First-principles data

1. amorphous In-Zn-O with In:Zn = 2:1, In atom (bonded to 6 O at 2.16 to 2.33 Å), quenched, defect-free, sample ID 3: HSE06 on r2SCAN geometries (remark: such values missed their lab check, which had only other elements; a learned potential made the glass; the sign means little, as η is near 1) nuclear quadrupole interaction constant C_Q(¹¹⁵In) -143 MHz